Calculated properties

wet-etch step in which aqueous HF cleaves the Si-H bond on silicon (modeled as the cluster Si(SiH3)3-H), reactants plus 3 explicit H2O, etchant conc. 1 M, direct non-adduct route / LC-ωPBE-D3(BJ)/SMD//B3LYP-D4 (remark: this method missed its lab check) / maximum Gibbs energy rise from the reactants or any minimum to a later transition state at 25 °C: 109.7 kJ mol⁻¹ / log10 of the Eyring rate constant per bond (s⁻¹) at 25 °C and 1 M etchant: -6.4
cleavage of the Si–Ge bond by aqueous F⁻ in the SiH(GeH3)2-GeH3 cluster model of SiGe, plus 3 explicit H2O, etchant conc. 1 M, proceeding associatively on a path other than the lowest found / PBE0-D3(BJ)/SMD//B3LYP-D4 (remark: this method missed its lab check; rough, as a constrained structure stands in for a saddle; ωB97M-V's barriers for Ge and SiGe are far above those from measured etch rates) / maximum Gibbs energy rise from the reactants or any minimum to a later transition state at 25 °C: 109.0 kJ mol⁻¹
Si–O bond cleavage by aqueous OH⁻ at Si(OH)2-O in the Si(OH)2O(SiH2O)2 ring (a cluster model of strained SiO2), associative attack at 1 molar etchant, with 3 more water molecules included explicitly / LC-ωPBE-D3(BJ)/SMD//B3LYP-D4 (remark: this method missed its lab check) / maximum Gibbs energy rise from the reactants or any minimum to a later transition state at 25 °C: 56.3 kJ mol⁻¹ / log10 of the Eyring rate constant per bond (s⁻¹) at 25 °C and 1 M etchant: 2.9
aqueous cleavage of the Si-F bond of Si(OSiH3)3-F (a cluster model of fluorinated SiO2) by water (helped by NH4⁺), associative attack at 1 molar etchant, with 3 more water molecules included explicitly / LC-ωPBE-D3(BJ)/SMD//B3LYP-D4 (remark: this method missed its lab check) / maximum Gibbs energy rise from the reactants or any minimum to a later transition state at 25 °C: 80.0 kJ mol⁻¹ / log10 of the Eyring rate constant per bond (s⁻¹) at 25 °C and 1 M etchant: -1.2
OH⁻-induced splitting of Si(OH)F2-OSiH3 (SiO2 model cluster) at its Si–O bond under aqueous conditions, associative attack at 1 molar etchant, with 3 more water molecules included explicitly / DLPNO-CCSD(T)/CBS//B3LYP-D4 plus ωB97M-V/SMD solvation (remark: this method missed its lab check) / maximum Gibbs energy rise from the reactants or any minimum to a later transition state at 25 °C: 64.2 kJ mol⁻¹ / log10 of the Eyring rate constant per bond (s⁻¹) at 25 °C and 1 M etchant: 1.6
oxidation of the Si-Si bond in the silicon cluster model SiH2(SiH3)-SiH3 by aqueous H2O2/NH3, multi-step oxidation pathway, 3 extra explicit waters, 1 mol L⁻¹ pre-associated etchant / ωB97M-V/SMD//B3LYP-D4 (remark: this method missed its lab check) / maximum Gibbs energy rise from the reactants or any minimum to a later transition state at 25 °C: 86.0 kJ mol⁻¹ / per-bond log10 TST rate (rate in s⁻¹) for 1 M preassociated etchant at T = 25 °C: -2.3
aqueous-phase hydrolysis of the Ge-O linkage by water in the Ge(OH)2F-OGe(OH)3 cluster representing GeO2, microsolvated by 3 additional waters, in pure water, associative channel / r²SCAN-D4/SMD//B3LYP-D4 (remark: this method missed its lab check) / maximum Gibbs energy rise from the reactants or any minimum to a later transition state at 25 °C: 20.5 kJ mol⁻¹ / decadic logarithm of the Eyring–Polanyi rate per bond in s⁻¹ at 25 °C in neat water: 9.2
the aqueous cleavage of the Si-O bond of Si(OH)3-OGe(OH)3 (a cluster model of SiGe's oxide) by water (helped by H3PO4), 3 further explicit waters, etchant at 1 mol/L, associative path / PBE0-D3(BJ)/SMD//B3LYP-D4 (remark: this method missed its lab check) / maximum Gibbs energy rise from the reactants or any minimum to a later transition state at 25 °C: 75.5 kJ mol⁻¹ / log10 of the Eyring rate constant per bond (s⁻¹) at 25 °C and 1 M etchant: -0.4
aqueous cleavage of the Ti-N bond of Ti(OOH)(OH)2-NHTi(OH)3 (a cluster model of titanium nitride in peroxide) by OH⁻, 3 additional explicit water molecules, 1 M etchant, hydrolysis / LC-ωPBE-D3(BJ)/SMD//B3LYP-D4 (remark: this method missed its lab check; the metal has fewer neighbors than in many solids, so may react far more easily than its film; the metal may hold too few waters; ωB97M-V's barriers on metals are below measured ones; forms with a further bridge, which can be much lower, were left out) / maximum Gibbs energy rise from the reactants or any minimum to a later transition state at 25 °C: 14.8 kJ mol⁻¹ / log10 of the Eyring rate constant per bond (s⁻¹) at 25 °C and 1 M etchant: 10.2
reaction in water of the HF2⁻ anion with the silicon nitride model compound Si(NHSiH3)(NH2)2-NHSiH3 to break the Si–N bond, plus 3 explicit H2O, etchant conc. 1 M, proceeding associatively on a path other than the lowest found / LC-ωPBE-D3(BJ)/SMD//B3LYP-D4 (remark: this method missed its lab check; ωB97M-V's Si-N barriers are far below those from measured etch rates) / maximum Gibbs energy rise from the reactants or any minimum to a later transition state at 25 °C: 69.2 kJ mol⁻¹
the aqueous cleavage of the Si-N bond of SiH(OH)2-NHSiH3 (a cluster model of silicon nitride) by water (helped by H3PO4), 3 further explicit waters, etchant at 1 mol/L, associative path / ωB97M-V/SMD//B3LYP-D4 (remark: this method missed its lab check; ωB97M-V's Si-N barriers are far below those from measured etch rates) / maximum Gibbs energy rise from the reactants or any minimum to a later transition state at 25 °C: 46.2 kJ mol⁻¹ / log10 of the Eyring rate constant per bond (s⁻¹) at 25 °C and 1 M etchant: 4.7 / log k2 (Eyring, per bond, k2 in M⁻¹ s⁻¹, 25 °C, infinite dilution): 4.7
cleavage of the Si–O bond by HCl in water for the Si(OH)3-OSi(OH)3 cluster model of SiO2, 3 additional explicit water molecules, 1 M preassociated etchant, direct pathway without an adduct, not the lowest pathway found / PBE0-D3(BJ)/SMD//B3LYP-D4 (remark: this method missed its lab check) / maximum Gibbs energy rise from the reactants or any minimum to a later transition state at 25 °C: 94.2 kJ mol⁻¹
the aqueous cleavage of the Ge-H bond of GeH2(GeH3)-H (a cluster model of germanium) by HF, 3 further explicit waters, etchant at 1 mol/L, direct path with no adduct / ωB97M-V/C-PCM//B3LYP-D4 (remark: this method missed its lab check; ωB97M-V's barriers for Ge and SiGe are far above those from measured etch rates) / maximum Gibbs energy rise from the reactants or any minimum to a later transition state at 25 °C: 154.5 kJ mol⁻¹ / log10 of the Eyring rate constant per bond (s⁻¹) at 25 °C and 1 M etchant: -14.3
aqueous-phase Si–N bond cleavage by H2O in the silicon nitride model cluster Si(NH2)2F-NHSiH3, no further explicit waters, etchant at 1 mol/L, associative path / DLPNO-CCSD(T)/CBS//B3LYP-D4 plus ωB97M-V/SMD solvation (remark: this method missed its lab check; probably overstates the barrier, as another protonated group would leave first; ωB97M-V's Si-N barriers are far below those from measured etch rates) / maximum Gibbs energy rise from the reactants or any minimum to a later transition state at 25 °C: 118.7 kJ mol⁻¹ / decadic logarithm of the Eyring–Polanyi rate per bond in s⁻¹ at 25 °C in neat water: -8.0
the aqueous cleavage of the Zn-O bond of Zn(OH)(H2O)2-OIn(OH)2(H2O) (a cluster model of an oxide of In, Ga, Zn or Sn, such as IGZO or ITO) by water, 3 further explicit waters, in pure water, hydrolysis / PBE0-D3(BJ)/SMD//B3LYP-D4 (remark: this method missed its lab check; the metal has fewer neighbors than in many solids, so may react far more easily than its film; the metal may hold too few waters; ωB97M-V's barriers on metals are below measured ones; forms with a further bridge, which can be much lower, were left out) / maximum Gibbs energy rise from the reactants or any minimum to a later transition state at 25 °C: 41.8 kJ mol⁻¹ / decadic logarithm of the Eyring–Polanyi rate per bond in s⁻¹ at 25 °C in neat water: 5.5
aqueous reaction of [B(OH)2F-F]⁻ with OH⁻ that breaks the B–F bond, dissociative route in 1 M etchant with 3 extra explicit solvent waters / ωB97M-V/C-PCM//B3LYP-D4 (remark: this method missed its lab check; continuum solvation is poor at so high a charge) / maximum Gibbs energy rise from the reactants or any minimum to a later transition state at 25 °C: 72.8 kJ mol⁻¹ / log10 of the Eyring rate constant per bond (s⁻¹) at 25 °C and 1 M etchant: 0.0